First-principles data

With rev-vdW-DF2, we obtain for O diffusion into the Ni/Si-terminated NiSi(111) surface (axes b < a < c, the most weakly bound atom of an adsorbed layer of 5.2 O atoms/nm² (4 per cell), with the others left on the surface, from its most stable site on the surface to that up to 2.15 Å deep) (remark: not checked against measurements; the layer reconstructs the surface, and other reconstructions may be lower; the saddle leads to a state with a displaced host atom) an E_a (overall, without ZPE) of 2.18 eV.
With PBE0-D3(BJ)//ωB97X-D3(BJ), we obtain for the dissociation of gaseous SO2(OH) into SO2 and OH (remark: not checked against measurements) a bond dissociation energy (BDE) at 0 K of 1.36 eV.
With HSE06 on r2SCAN+rVV10 geometries, we obtain for a MoSe2 multilayer with 3 layers ordered AbA, CaC, AbA from bottom to top (sites lettered from the bottom, anions in capitals, in an applied vertical field D/ε0, positive upward, atoms held fixed) (remark: not checked against measurements) a theoretical E_g at -2 V/nm of 1.433 eV, a theoretical E_g at 0 V/nm of 1.627 eV and a theoretical E_g at 2 V/nm of 1.433 eV.
With optB88-vdW//r2SCAN+rVV10, we obtain for the reaction MoO2Cl2 → MoO2Cl2* (between the inhibitors) at a full inhibitor layer of butanoic acid (bound by nPrCOOH → C4H7O* + O* + ½ H2; 3.9 per nm²) on bare Mo(110) surface (1.54 nm² cell) (remark: not checked against measurements; the inhibitors move aside, over an unknown barrier) a ΔE, separated reactants → adsorbed products of -2.02 eV.
Calculations on a Si dangling bond (backed by two O and one Si) near the interface of SiO2 on Si(110) (1.4 Å into the amorphous SiO2 from interface 1, total charge 0, reaction: Si-H → bare Si + H on a nearby anion) with HSE06 + transition-state theory with a kT/h prefactor (remark: one path at one site in one model; this method missed its lab check) yield a common logarithm of the forward rate coefficient in s⁻¹, with zero-point correction, at 125 °C of -29.6, a common logarithm of the forward rate coefficient in s⁻¹, with zero-point correction, at 400 °C of -12.0, a common logarithm of the zero-point-corrected back-reaction rate in s⁻¹ at 125 °C of 3.2 and a common logarithm of the zero-point-corrected back-reaction rate in s⁻¹ at 400 °C of 7.4.
Calculations on an In atom (bonded to 6 O and 1 H; to 6 O without the defect; 2.27 Å from the defect) at an O vacancy holding one H (charge +1; as H on metal; the missing O was bonded to 2 In and 2 Ga; nearest metals In at 2.0 Å, Ga at 2.3 Å, In at 2.3 Å, Ga at 2.4 Å and In at 2.9 Å) in amorphous 3:2:1 indium-gallium-zinc oxide with HSE06 on r2SCAN geometries (remark: such values missed their lab check, which had only other elements; a learned potential made the glass) yield a C_Q(¹¹⁵In) of 173 MHz.
With rev-vdW-DF2, we obtain for an interstitial N atom beneath the Ta(110) surface (1.6 N atoms/nm², most stable site 2.15 to 4.3 Å deep) (remark: this method missed its lab check on pure metals) an incorporation energy of N with μ_N = E(NH3) − 3/2 E(H2) (gas-phase molecules, negative when exothermic) of -1.88 eV and an energy relative to adsorbed N of 0.23 eV.
Calculations on L21 Rh2CuSn with r2SCAN (remark: not checked against measurements) yield a ρ₀λ product (constant mean free path approximation) of 13.5 ×10⁻¹⁶ Ω m².
With r2SCAN-D4//ωB97X-D3(BJ), we obtain for dissociative electron capture by ZnCl(NH2) in the gas phase giving ZnCl + NH2⁻ (remark: not checked against measurements) a minimum energy thermochemically required for the reaction at 0 K of 2.80 eV.
With PBEsol on r2SCAN geometries, we obtain for S_P at the (110) APB in indium phosphide InP (space group F-43m) (after sliding sideways from the ideal structure, charge +1) (remark: not checked against measurements) a ΔE_seg (site adjacent to the fault plane, nearest position, negative = segregation favored) of 0.561 eV and a segregation energy at the lowest-energy site near the fault (negative = bound) of -0.056 eV.
With DD-r2SCAN, we obtain for N on O's site next to W on In's site in InGaZnO4 (space group P2/m) (with its cations ordered, in its lowest form at each charge) (remark: not checked against measurements) a ΔV_rel (q = +1, E_F = E_V) of 0.5 Å3 and a relaxation volume (charge state +1, electron reservoir at the CBM) of 4.2 Å3.
Calculations on Ge–Ge scission by F⁻ in aqueous media (germanium modeled as the GeH2(GeH3)–GeH3 cluster) (3 further explicit waters, etchant at 1 mol/L, direct path with no adduct) with r2SCAN-D4/SMD//B3LYP-D4 (remark: this method missed its lab check; the change with temperature is unreliable; ωB97M-V's barriers for Ge and SiGe are far above those from measured etch rates) yield a log10 of the per-bond transition state theory rate in s⁻¹ at 80 °C in 1 M etchant of -10.5.
Calculations on polar orthorhombic (Pca21) ZrO2 with Sc on 6.25% of the cation sites, compensating vacancies on 1.56% of the O sites and uncompensated vacancies on 1.56% of the O sites (stress-free, one quasi-random Zr30Sc2O62 cell) with r2SCAN+rVV10 (remark: not checked against measurements) yield a B_H of 207 GPa and a Hill average of the shear modulus, μ_H of 100 GPa.
Calculations on the gas-phase reaction AlMe3(PH3) → AlMe3 + PH3 with CCSD(T)//PBE0-D3(BJ) yield a bond dissociation enthalpy (BDE) at 298 K of 40.1 kJ/mol.
Calculations on V_O + Cl near the interface of a-SiO2 on a-InGaZnO4 (model 2) (1.2 Å into the amorphous InGaZnO4 from interface 1) with HSE06 (remark: one site in one model; not checked against measurements) yield a Cl binding energy at fixed charge state q = +1 (free-atom reference, positive = bound) of 4.10 eV.
With LAK + Landauer transport, we obtain for the C11b MoSi2(110) / Si-terminated fluorite NiSi2(111) junction (listed from the bottom up, matched at 3:4 surface cells, strained by up to 1.5%, close-packed rows parallel) (remark: the same calculation in r2SCAN missed its lab check on sharp joins of pure metals; an idealized interface; sensitive to the cell, as the crystal has few channels; a lower structure may exist) an area-normalized resistance of 12.0 fΩ m², an average electron backscattering probability at the interface for incidence from the lower MoSi2 of 45.6 %, a mean R for electrons entering the interface from the upper NiSi2 of 89.2 % and a G/A (Landauer) of 0.05609 ×10¹⁵ S/m².